According to PBEsol, diffusion of copper-site gold via copper vacancies in fcc Cu (path: the lowest for long-range travel) (remark: a rival form or path lies close; this method missed its lab check) has an E$_m$(ΔV/V$_0$ = -1.5%, hydrostatic strain) of 0.840 eV, an E$_m$(ΔV/V$_0$ = +1.5%, hydrostatic strain) of 0.813 eV, a migration energy at -2% biaxial strain in the (111) plane for the most favorable orientation of 0.812 eV, a migration energy at +2% biaxial strain in the (111) plane for the most favorable orientation of 0.749 eV, a lowest migration barrier over all orientations with uniaxial stress along [100] giving -1% strain of 0.799 eV and a lowest migration barrier over all orientations with uniaxial stress along [100] giving +1% strain of 0.771 eV.
At the PBEsol level, diffusion of silicon-site phosphorus via silicon vacancies in NiSi$_2$ [Fm$\bar{3}$m, cubic] (path: the lowest for long-range travel) (remark: not checked against measurements) shows an E$_m$(ΔV/V$_0$ = -1.5%, hydrostatic strain) of 1.338 eV, an E$_m$(ΔV/V$_0$ = +1.5%, hydrostatic strain) of 1.265 eV, a migration energy at -2% biaxial strain in the (001) plane for the most favorable orientation of 1.286 eV, a migration energy at +2% biaxial strain in the (001) plane for the most favorable orientation of 1.235 eV, a lowest migration barrier over all orientations with uniaxial stress along [100] giving -1% strain of 1.304 eV and a lowest migration barrier over all orientations with uniaxial stress along [100] giving +1% strain of 1.288 eV.